Calculated properties

We ran ωB97X-D3(BJ) on the product complex of the gas-phase ligand exchange HfH2F2 + SiH4 → HfH3F + SiH3F (singlet) and found that its r_Si–F (bond formed during the reaction) is 1.66 angstrom and its Si-F MBO (bond formed on reaction) is 0.83.